First-principles data

* ordered HfNbSe0.5S1.5Te2 in P1: MACE-MPA-0 (machine-learned potential) (remark: doubtful: it includes the strain energy of another functional's geometry) mixing enthalpy with respect to Cm HfNbSe2Te2 and Cm HfNbS2Te2 2.257 meV per atom